Computed values

| compound | symmetry | theory | remark | mixing enthalpy with respect to R3m SbAlO3 and R3m SbScO3 [meV per atom] |
|---|---|---|---|---|
| Sb2ScAlO6 | R3m | LDA | doubtful: it includes the strain energy of another functional's geometry | 10.21 |